crystal	method	remark	relative energy ΔE vs. the lonsdaleite-type polymorph [meV per atom]
beta-tin germanium	WC	doubtful: it includes the strain energy of another functional's geometry	152.4